rev-vdW-DF2 run on (101)-oriented alpha-cristobalite SiO2 with 4.9 Q3 Si-OH surface sites per nm², band of the Si-O stretch of OH bonded to Si (mixed with the bend of OH bonded to Si; motion of the slab's own bonds; the higher in wavenumber of 2 such; 2 modes per cell) at the reacting site after the step O-SiMe3* + AlMe2(OiPr) → O-AlMe(OiPr)* + SiMe4 (earlier: SiMe3(NMe2) binds at O-H and loses NMe2 as HNMe2), 1.6 nm² surface cell (remark: not checked against measurements; the product may have lower forms) finished: infrared intensity (per cell, field normal to the surface) = 86 km/mol